crystal, space group, system, method, remark, result
monoclinic ZrO₂, P2₁/c, "N-for-O substitution adjacent to a Sr-for-Zr substitution, defect charge +3, O site with CN = 3, C1 point symmetry", PBEsol at r2SCAN's lattice, -, "interatomic distance d_N–O from the defect N, averaged over 2 adjacent O atoms 1.276 Å"
clean GaN(101̄0), -, "surface Ga atom (bonded to H and 3 N; 0.2 Å above the adsorbate-free surface's top heavy atom) beside reacted SiH4 (split into SiH3 (on N) and H (on Ga)), at a coverage of 1.01/nm²", PBEsol ΔSCF on r2SCAN+rVV10 geometries, "its lab check passed, but had no case like this; other products may be lower", Ga 2p3/2 binding energy shift relative to the substrate peak 0.43 eV
amorphous Ga2O3, -, nearest metal to an H on metal at an O vacancy holding two H (charge +2), LAK ΔSCF on r2SCAN geometries, "not checked against measurements; a learned potential made the glass; without the cell's charged background, about 0.2 eV higher per unit of positive charge", "Ga 2p binding energy minus its mean value in the defect-free film (averaged over 8 Ga sites) 0.33 eV; lowest shift in Ga 2p core-electron binding energy (ΔCEBE) among 8 gallium sites, measured from the gallium mean in the defect-free film -0.35 eV; Ga 2p core-level binding energy shift relative to the Ga average in the defect-free film (maximum over 8 sites where the atom is Ga) 0.65 eV; Ga 2p core-level binding energy shift relative to the Ga average in the defect-free film, averaged over the 4 sites bonded to 3 O and 1 H 0.14 eV; Ga 2p core-level binding energy shift relative to the Ga average in the defect-free film, averaged over the 4 sites bonded to 4 O and 1 H 0.52 eV"
zinc-blende ZnSe, F-43m, "interstitial H, net spin 1 μB at charge 0 and 0 μB at charge -1", HISS, one charge is never the lowest (negative U), ΔQ (0/-1) 8.05 amu^½ Å; maximum ionic displacement between the 0 and -1 charge states 0.62 Å
wurtzite AlN, P63mc, "Hf on Al's site next to Sc on Al's site, charge -1, spin 1, about Cs symmetry, nucleus: N with 3 Al at 1.86 to 1.87 Å, 1 Sc at 2.13 Å and 1 Hf at 2.79 Å, 2.79 Å from the atom with the most spin", HSE06, -, nitrogen-14 hyperfine interaction tensor eigenvalue closest to zero 0.23 MHz; ¹⁴N principal hyperfine coupling constant (middle by magnitude) 1.69 MHz; A(¹⁴N) principal value (largest in magnitude) 2.51 MHz; core spin-polarisation contribution to the ¹⁴N Fermi contact term -0.41 MHz
GaAs (F-43m) with Hg replacing 1.56% of the Ga atoms (3.4×10²⁰ cm⁻³), -, "periodically doped with neutral impurities, r2SCAN cell parameters from before doping, excluding SOC", TASK on r2SCAN geometries, not checked against measurements, Fermi energy measured down from the top of the valence band in the dopant-free host with as many holes and a uniform neutralizing background 0.151 eV
reaction MoBr₄* + H* → MoBr₃* + HBr* on Mo(110) precovered with 10.7 H per nm², -, A = 1.12 nm², harmonic transition-state theory on rev-vdW-DF2, "this method missed its lab check on clean surfaces' barriers; it may split as it lands; the barrier may be too high, as the path starts above the reactants' lowest state; no saddle, and the path may rise further; may be too fast, as any rise to the separated fragments isn't counted", base-10 logarithm of the per-site forward rate constant in s⁻¹ at 200 °C and unit coverages -19.9; base-10 logarithm of the per-site forward rate constant in s⁻¹ at 300 °C and unit coverages -13.9; base-10 logarithm of the per-site forward rate constant in s⁻¹ at 400 °C and unit coverages -9.7
a-In-Zn-O (cation ratio In:Zn = 1:2), -, "In atom (bonded to 4 O; to 5 O without the defect; 3.27 Å from the defect) at an O vacancy holding two H (charge +2; as one H on metal and a hydroxyl; the missing O was bonded to 2 In and 2 Zn; nearest metals Zn at 1.9 Å, In at 2.4 Å, Zn at 2.7 Å, In at 2.7 Å and Zn at 3.1 Å)", LAK on r2SCAN geometries, "such values missed their lab check, which had only other elements; a learned potential made the glass", ¹¹⁵In quadrupolar coupling constant C_Q 266 MHz
Pd at an W site in a-Ni₅₅W₄₅, -, averaged over sites, r2SCAN, this method missed its lab check; a learned potential made the glass; only 1 site gave a value; sites were chosen for an easy hop of the host's atom, relative activation energy for vacancy hopping vs W (barrier difference less binding) -0.74 eV
"Ge(SiH₃)₂(OH)-SiH₃ + OH⁻ + N(CH₃)₄⁺ reaction (aqueous, Ge-Si cleavage, SiGe cluster model)", -, "extra explicit H2O: 3, etchant: 1 mol/L, preassociated, mechanism: associative", ωB97M-V/SMD//B3LYP-D4, this method missed its lab check, "ΔE_el(separated reactants → reactant complex) -60.6 kJ/mol; ΔE_elec of TS1 (Ge–O formation, H transfer) vs. separated reactants -34.6 kJ/mol; relative electronic energy of the first intermediate (adduct, separated reactants = 0) -49.5 kJ/mol; electronic energy of IM2 (bond cleaved, new group attached to the centre) with respect to the isolated reactants 8.6 kJ/mol; electronic energy of TS3 (H transfer) relative to the separated reactants 29.9 kJ/mol; electronic energy change from the isolated reactants to the product complex -59.7 kJ/mol"
SiCl2 adsorbed on Mo/Si-terminated tetragonal MoSi2(110), -, -, r2SCAN+rVV10//rev-vdW-DF2, the same calculation in rev-vdW-DF2 missed its lab check on binding energies, Gibbs free energy change on adsorption (harmonic) at 200 °C and 10 Pa -1.59 eV; Gibbs free energy change on adsorption (harmonic) at 300 °C and 10 Pa -1.33 eV; Gibbs free energy change on adsorption (harmonic) at 400 °C and 10 Pa -1.08 eV
Si-Si bond cleavage in SiH(SiH₃)₂-SiH₃ (a cluster model of silicon) by HF₂⁻ in aqueous solution, -, "1 explicit waters added, 1 mol/L etchant, associative (A) path, not the lowest-lying path found", PBE0-D3(BJ)/SMD//B3LYP-D4, this method missed its lab check; with so few waters the barrier may be far off, "ΔG‡(25 °C, largest rise from reactants or any earlier minimum) 125.7 kJ/mol"
2H-stacked MoSe₂ (P63/mmc) in which sulfur substitutes for 2.08% of the selenium atoms (impurity density 6.7×10²⁰ cm⁻³), -, "layered bulk, neutral dopants in a periodic supercell, undoped r2SCAN+rVV10 lattice parameters, without SOC", r2SCAN on r2SCAN+rVV10 geometries, the same calculation in HSE06 missed its lab check, "calculated bandgap shift upon doping, measured between the host-like band edges 0.001 eV"
amorphous In-Ga-Zn oxide (In:Ga:Zn = 1:1:4), -, "Zn atom (neighbours O at 1.93, 1.94 and 2.05 Å; H at 1.86 Å; nearest metal Zn at 2.91 Å; 1.86 Å from the defect) at an O vacancy holding one H (charge +1; as H on metal; the missing O was bonded to 2 In and 2 Zn; nearest metals In at 1.9 Å, Zn at 2.0 Å, Zn at 2.2 Å, In at 3.0 Å and Ga at 3.0 Å)", HSE06 ΔSCF on r2SCAN geometries, "not checked against measurements; a learned potential made the glass; without the cell's charged background, about 0.2 eV higher per unit of positive charge", Zn 2p core-level binding energy shift relative to the Zn average in the defect-free film 0.84 eV
a-In–Ga–Zn–O with cation ratio In:Ga:Zn = 5:1:6, -, "O atom (neighbours Zn at 1.98 Å (which has 5 O), In at 2.01 Å (4 O), In at 2.04 Å (4 O); 3.12 Å from the defect) at an O vacancy holding one H (charge +1; as H on metal; the missing O was bonded to 2 In and 1 Ga; nearest metals Ga at 1.8 Å, In at 2.5 Å, In at 2.5 Å, Zn at 3.2 Å and In at 3.6 Å)", LAK on r2SCAN geometries, such values missed their lab check; a learned potential made the glass, C_Q(¹⁷O) 5.98 MHz; η (EFG) 0.39
luzonite Ga3AlAs4, P-43m, "C on As's site, an ordered alloy, with the pure elements as reservoirs", r2SCAN with HSE06 band edges, not checked against measurements, defect formation enthalpy with the Fermi energy at midgap 2.24 eV; defect charge state q (E_F at midgap) -1 e
a Si vacancy with added 4 H near the interface of Si2N2O on Si(001), -, 3.5 Å into the Si from interface 1, HSE06, one site in one model; not checked against measurements, binding energy (positive if bound) relative to 4 separate atoms of interstitial H 8.4 Å into the Si (Fermi level at the CBM of Si) 8.92 eV
reaction Rh(hfac)(CO)2(g) + 5/2 O2(g) → Rh(s) + 5/2 CF2O(g) + 2 CO2(g) + 5/2 CO(g) + HF(g), -, hfac: hexafluoroacetylacetonate, RPBE//rev-vdW-DF2, "this method missed its lab check, putting depositions too far uphill", "electronic energy change of the reaction, ΔE -9.02 eV; ΔG at 200 °C with each gas at 1 bar -12.56 eV; ΔG at 300 °C with each gas at 1 bar -13.24 eV; ΔG at 400 °C with each gas at 1 bar -13.92 eV"
a-In-Zn-O (cation ratio In:Zn = 5:1), -, "O atom (bonded to 1 In and 3 Zn; 3.26 Å from the defect) at an O vacancy with one H 2.3 Å away (charge -1; as H on metal; the missing O was bonded to 1 In and 2 Zn; the metals nearest to the vacant site are Zn at 1.5 Å, Zn at 1.6 Å, In at 1.8 Å, In at 3.0 Å and In at 3.7 Å)", HSE06 on r2SCAN geometries, "such values missed their lab check; a learned potential made the glass; it may ionize in a larger cell; metals trap two of the electrons, and in HSE06 such forms are almost never as stable as charge +1", C_Q(¹⁷O) 3.25 MHz
zinc-blende GaAs, -, "Ga on the As site adjacent to a Zn-for-Ga substitution, charge 0, spin 1/2, about Cs symmetry, nucleus: Zn with 3 As at 2.39 to 2.40 Å, part of the defect, 3.13 Å from the atom with the most spin", r2SCAN on HSE06 geometries, probably depends on the cell's size, ⁶⁷Zn quadrupolar coupling constant C_Q 52.5 MHz; N↑ − N↓ in the atom's Voronoi cell 0.002 electrons
amorphous Ga-Zn oxide (Ga:Zn = 1:2), -, "O atom (bonded to 1 Ga and 3 Zn; to 1 Ga and 2 Zn without the defect; 3.55 Å from the defect) at an O vacancy (charge +2; the missing O was bonded to 1 Ga and 2 Zn; nearest metals Zn at 1.9 Å, Ga at 2.2 Å, Zn at 2.6 Å, Ga at 3.2 Å and Ga at 3.9 Å)", LAK on r2SCAN geometries, such values missed their lab check; a learned potential made the glass; includes a lasting rearrangement of the glass, C_Q(¹⁷O) 2.90 MHz
amorphous Ga-Zn oxide (Ga:Zn = 2:1), -, "Ga atom (with a share of the trapped electrons; neighbours O at 1.91, 1.92 and 1.94 Å; nearest metal Ga at 2.67 Å; 1.65 Å from the defect) at an O vacancy (charge 0; the missing O was bonded to 2 Ga and 1 Zn; nearest metals Ga at 1.4 Å, Ga at 1.7 Å, Zn at 2.1 Å, Ga at 3.5 Å and Ga at 3.8 Å)", r2SCAN ΔSCF, not checked against measurements; a learned potential made the glass, Ga 2p core-level binding energy shift relative to the Ga average in the defect-free film -0.24 eV
am-In₂O₃, -, "In atom (bonded to 6 O at 2.07 to 2.43 Å), quenched structure 6, no defects", r2SCAN with semicore states, "such values missed their lab check, which had only other elements; a learned potential made the glass", ¹¹⁵In quadrupolar coupling constant C_Q -361 MHz
SiHCl₂ adsorbed on Si-terminated TaSi₂(101̄2) precovered with 9.2 Cl per nm², -, A = 1.53 nm², RPBE//rev-vdW-DF2, "the same calculation in rev-vdW-DF2 missed its lab check on clean surfaces; the surface itself rearranges; the layer rearranges into a higher form than its reference, and a lower one may exist; an adsorbed state may be short-lived; the layer has a lower arrangement that the search missed; may include a further rebuilding of the surface; the layer is metastable", "formation energy relative to HCl(g), SiH₄(g) and H₂(g) 0.52 eV; change in adsorption energy relative to the clean surface (positive = weaker binding) 2.03 eV"